Calculated properties

Fe3Cu5 (#25) by EAM (force field) → K_0 136 GPa